CCCHCHCHCHCHO adsorbed on the Cu(111) surface | rev-vdW-DF2 | adsorbate net charge from Bader charge analysis: -1.25 e | work-function difference between the surface with and without the adsorbate, one adsorbate per 0.9 nm²: -0.62 eV | highest adsorbate normal-mode frequency (harmonic approximation): 3082 cm^-1
F atom adsorbed on Mo(110) at a B precoverage of 23.2 nm⁻², 1.12 nm² of surface per periodic cell | rev-vdW-DF2 | adsorbate net charge from Bader charge analysis: -0.82 e | work function shift upon adsorption: 0.07 eV | highest adsorbate normal-mode frequency (harmonic approximation): 709 cm^-1
TiN(111) with 1 ML NH on the next N sites and adsorbed SiBr4, associative (non-dissociative) adsorption at 1.08 nm⁻² | r2SCAN+rVV10 (remark: an idealized termination) | Q_Bader(adsorbate), net: -0.08 e | Δφ upon adsorption: 0.40 eV
Cr(CO)6 on clean Ir(111), associative (non-dissociative) adsorption at 0.98 nm⁻² | r2SCAN+rVV10 (remark: at best metastable, as a reacted form is lower in r2SCAN+rVV10) | Q_Bader(adsorbate), net: -0.05 e | Δφ upon adsorption: -0.33 eV